When an In atom (bonded to 5 O at 2.07 to 2.18 Å) in InGaZnO4 in the amorphous state (defect-free, quenched sample 7) is calculated with DFT-r2SCAN (remark: such values missed their lab check, which had only other elements; a learned potential made the glass), the ¹¹⁵In quadrupolar coupling constant C_Q is 171 MHz and the quadrupolar asymmetry is 0.71.